Within r2SCAN with spin–orbit coupling, valence-band holes in orthorhombic K2AgSb in #63 (remark: The undoped crystal's own electrons and holes change the coefficient by 10 μV/K or more up to 10¹⁸ per cm³ at 900 K, and the second set's often at heavier doping and lower temperature too. Those values hang on the gap, and on giving electrons and holes the same relaxation time. r2SCAN usually makes a gap too narrow. HSE06 gives these bands a gap of 1.67 eV) is found to have a Seebeck coefficient at 900 K (doping 1e+18 per cm³) of 795 μV/K, a Seebeck coefficient at 900 K (doping 1e+19 per cm³) of 608 μV/K, a Seebeck coefficient at 900 K (doping 1e+20 per cm³) of 410 μV/K and a Seebeck coefficient at 900 K (doping 1e+21 per cm³) of 218 μV/K. trigonal MoCl3 in #163 (at 300 K) was studied in r2SCAN+U+rVV10, where its frequency below which heat is carried in 100 nm grains (50%) equals 53 cm-1 and its frequency below which heat is carried in 100 nm grains (90%) equals 108 cm-1. Within DFT (r2SCAN), YZnPO in R-3m is found to have a mean on site force constant (Y) of 181 N/m, a mean on site force constant (Zn) of 103 N/m, a mean on site force constant (P) of 162 N/m and a mean on site force constant (O) of 149 N/m. Within DFT (r2SCAN), monoclinic LiBa2B5O10 in #11 (at 300 K) is found to have a median speed (heat carriers along the worst direction) of 1.6 km/s and a median lifetime (heat carriers along the worst direction) of 8.8 ps.